DFT results

crystal & symmetry & system & theory & remark & result \\
\hline
gaseous tetramethylgermane (GeMe4) & - & Ge atom (bonded to 4 C), molecule in isolation & RPBE ΔSCF on r2SCAN+rVV10 geometries & a 3p hole stands in for the 3d one & Ge 3d5/2 BE (vs. E_vac, one-point calibration to experiment) 35.39 eV; XPS chemical shift of Ge 3d5/2 vs. Ge bonded to 4 H in GeH4(g) -1.46 eV \\
zinc blende InP & - & W_i center & DFT-HSE06 & a lower state may be missing; spin-orbit coupling matters here, and is left out; less sure for a partly filled d or f shell; a charge may not be stable; this method missed its lab check & E(+4/+3) - E_VBM 0.19 eV; E_CBM - E(+4/+3) 1.23 eV; E(+3/+2) - E_VBM 0.41 eV; E_CBM - E(+3/+2) 1.01 eV \\
MoSi2 & I4/mmm, no. 139 & C11b-type structure, fully relaxed shear deformation in the (110)[1-11] system & DFT-r2SCAN & - & stored elastic energy under 1.4% shear deformation 1.6 meV/atom; stored elastic energy under 3.5% shear deformation 9.9 meV/atom; stored elastic energy under 7% shear deformation 39.2 meV/atom; stored elastic energy under 10.5% shear deformation 86.5 meV/atom; stored elastic energy under 14% shear deformation 149.6 meV/atom; stored elastic energy under 17.5% shear deformation 225.2 meV/atom \\
α-quartz SiO2 & - & F_i-Mg_Si complex, charge -2, spin 1/2, about C1 symmetry, nucleus: F with 1 Si at 1.77 Å and 1 Mg at 2.09 Å, part of the defect, 2.09 Å from the atom with the most spin & r2SCAN on HSE06 geometries & - & Voronoi spin population of the atom 0.117 electrons \\
pristine p(2×2)-reconstructed Ge(100) with buckled dimers & - & surface Ge atom (bonded to H and 3 Ge; 0.4 Å below the adsorbate-free surface's top heavy atom) beside reacted GeH4 (split into GeH3 (on Ge) and H (on Ge)), surface coverage 0.78 nm⁻² & r2SCAN+rVV10 & other products may be lower & bond distance R(Ge–H) 1.55 angstrom; smallest bonded Ge–Ge distance 2.46 angstrom; max. Ge-Ge bond distance 2.59 angstrom \\
lanthanum-doped Hf0.5Zr0.5O2, monoclinic P21/c polymorph, 12.5% cation-site substitution, 3.12% of O sites vacant as compensation & - & lattice-matched to the polar phase's (001) plane under 0% biaxial strain, own minimum-energy orientation, cation disorder from a single Hf14Zr14La4O62 SQS & DFT (LDA) & not checked against measurements & smallest pseudocubic lattice constant 5.067 angstrom; intermediate pseudocubic lattice constant 5.228 angstrom; longest cell edge in the pseudocubic setting 5.291 angstrom \\
amorphous InGaZnO4 & - & O atom (bonded to 3 In and 1 Zn; 2.98 Å from the defect) at an O vacancy holding one H (charge -1; as H on metal; the missing O was bonded to 2 In and 2 Zn; nearest metals In at 2.0 Å, Zn at 2.0 Å, In at 2.5 Å, Zn at 2.8 Å and Ga at 3.6 Å) & HSE06 on r2SCAN geometries & such values missed their lab check; a learned potential made the glass; it may ionize in a larger cell; metals trap two of the electrons, and in HSE06 such forms are almost never as stable as charge +1; the sign means little, as η is near 1 & nuclear quadrupole coupling constant C_Q of ¹⁷O 2.72 MHz \\
gaseous Ta(NtBu)(OH)2 & - & name: (tert-butylimido)dihydroxotantalum & binary-encounter-Bethe (BEB) theory on Hartree-Fock orbitals with an ωB97M-V threshold & not checked against measurements; Hartree-Fock's electronic state may differ from DFT's & total EI cross section (8 eV) 0.0794 Å²; total EI cross section (10 eV) 0.427 Å²; total EI cross section (12 eV) 1.15 Å²; total EI cross section (15 eV) 2.82 Å²; total EI cross section (20 eV) 7.16 Å²; total EI cross section (30 eV) 13.6 Å² \\
clean ruthenium (0001) surface & - & tetrakis(dimethylamido)hafnium adsorbed on a full inhibitor layer of pivalic acid (bound by tBuCOOH → C5H9O2* + ½ H2; 3.8 per nm²), A = 1.57 nm², P = 10 Pa & transition-state theory on r2SCAN+rVV10 & not checked against measurements; with estimated vibrations & log10 of the equilibrium fractional coverage by the intact molecule at 250 °C, ignoring reactions -9.5 \\
Al5Mo & R-3c, no. 167 & Mo_Al center, crystallographic position with point symmetry 3. and multiplicity 12 & DFT-r2SCAN & - & defect relaxation volume (192-site supercell) 0.8 Å^3 \\
gaseous Ru(OMe)3⁻ & - & triplet, anion of: trimethoxoruthenium & ωB97X-D3(BJ) & a ground state's spin is unsure & Ru Hirshfeld charge 0.31 e; minimum q_Hirshfeld among the OMe ligands -0.46 e; highest charge on one methoxido ligand from Hirshfeld population analysis -0.39 e; Hirshfeld spin population ρ_spin(Ru) 1.68; lowest net spin population on one methoxy moiety from Hirshfeld partitioning 0.09; highest Hirshfeld spin density on a single methoxy group 0.12 \\
the gas-phase dissociation SiMe2Et → SiMeEt + CH3 & - & - & PBE0-D3(BJ)//ωB97X-D3(BJ) & not checked against measurements & D_0 2.82 eV \\
gas-phase dissociation AlMeBr⁺ → AlMe + Br⁺ & - & - & ωB97M-V//ωB97X-D3(BJ) & not checked against measurements & 0 K dissociation energy 7.73 eV \\
TiClBr2 → TiBr2 + Cl (gas phase) & - & - & r2SCAN-D4//ωB97X-D3(BJ) & not checked against measurements & D_0 4.65 eV \\
NiBr + NH2 dissociation channel of the isolated NiBr(NH2) molecule & - & - & B2GP-PLYP-D3(BJ)//ωB97X-D3(BJ) & not checked against measurements & D_0 2.49 eV \\
Al(CH3)3Cl adsorbed on Al-terminated θ-CuAl2(001) & - & - & optB88-vdW//rev-vdW-DF2 & the same calculation in rev-vdW-DF2 missed its lab check; some starts fell apart, so it may be short-lived & formation energy w.r.t. Al(s) + CH4(g) + HCl(g) + H2(g) -0.81 eV \\
metathesis reaction MoF6 + Al(CH3)3 → Mo(CH3)F5 + Al(CH3)2F in the gas phase & - & - & r2SCAN-D4//ωB97X-D3(BJ) & not checked against measurements & reaction enthalpy ΔHr (298 K) -58.7 kJ mol⁻¹ \\
In–Hf pair (neutral atoms, isolated) & - & lowest state found, a positive value means Hf is the positive end of the dipole & scalar-relativistic r2SCAN & - & electric dipole moment at an internuclear distance of 1.5 Å 3.53 D; electric dipole moment at an internuclear distance of 1.6 Å 3.21 D; electric dipole moment at an internuclear distance of 1.8 Å 2.86 D; electric dipole moment at an internuclear distance of 2 Å 1.32 D; electric dipole moment at an internuclear distance of 2.2 Å 1.15 D; electric dipole moment at an internuclear distance of 2.4 Å 0.75 D \\
surface reaction CF(a) → C(a) + F(a) on the Mo(110) facet & - & - & harmonic transition-state theory on optB88-vdW//rev-vdW-DF2 & the same calculation in rev-vdW-DF2 missed its lab check on barriers & log10 of the forward rate constant in s⁻¹ at 200 °C 6.5; log10 of the forward rate constant in s⁻¹ at 300 °C 7.7; log10 of the forward rate constant in s⁻¹ at 400 °C 8.4; log10 of the reverse rate constant in s⁻¹ at 300 °C, per site at unit coverages -5.7 \\
gas-phase reaction AlMe2(OEt) → AlMe(OEt) + Me & - & - & a collision-limit estimate on r2SCAN-D4//PBE0-D3(BJ) & not checked against measurements & common logarithm of an upper bound on the high-pressure-limit rate constant in s⁻¹ at 200 °C -17.2; common logarithm of an upper bound on the high-pressure-limit rate constant in s⁻¹ at 300 °C -11.0; common logarithm of an upper bound on the high-pressure-limit rate constant in s⁻¹ at 400 °C -6.7 \\
bixbyite In2O3 & - & K_In center, 8a site, CN = 6 (O), d_avg = 2.18 Å & DFT-HSE06 & this charge state isn't settled & shortest K–O bond length, q = +4 2.40 angstrom; potassium displacement from the lattice site in the +4 charge state 1.30 angstrom; shortest K–O bond length, q = +1 2.37 angstrom; potassium displacement from the lattice site in the +1 charge state 0.90 angstrom; shortest K–O bond length, q = -2 2.51 angstrom; potassium displacement from the lattice site in the -2 charge state 0.00 angstrom \\
amorphous InGaZnO_x (In/Ga/Zn molar ratio 1/3/2) & - & O atom (bonded to 1 In, 1 Ga and 1 Zn; 2.77 Å from the defect) at an O vacancy holding one H (charge -1; as H on metal; the missing O was bonded to 1 Ga and 3 Zn; nearest metals Ga at 1.6 Å, Zn at 1.6 Å, Ga at 2.0 Å, Ga at 3.2 Å and Ga at 3.3 Å) & HSE06 on r2SCAN geometries & such values missed their lab check; a learned potential made the glass; it may ionize in a larger cell; metals trap two of the electrons, and in HSE06 such forms are almost never as stable as charge +1 & nuclear quadrupole coupling constant C_Q of ¹⁷O 4.24 MHz \\
C & Fd-3m, no. 227 & Si_C-B_C complex, lowest formation energy configuration for each q & DFT-r2SCAN & one charge would lose its carrier to a band & E(+1/0) - E_VBM -0.08 eV; shift per unit pressure of the (+1/0) defect level measured from the valence band edge, ET − EV 1 meV/GPa; rate of change with pressure of EC − ET for the (+1/0) level 4 meV/GPa \\
amorphous In-Ga-Zn oxide (In:Ga:Zn = 10:1:1) & - & In atom (bonded to 5 O; 3.52 Å from the defect) (the higher in coupling of 2 such) at an O vacancy holding two H (charge 0; as two H on metals; the missing O was bonded to 2 In, 1 Ga and 1 Zn; nearest metals Ga at 2.2 Å, Zn at 2.2 Å, In at 2.2 Å, In at 2.3 Å and In at 3.6 Å) & DFT-r2SCAN & such values missed their lab check, which had only other elements; a learned potential made the glass; the sign means little, as η is near 1 & indium-115 quadrupolar coupling C_Q 149 MHz; ηQ 0.96 \\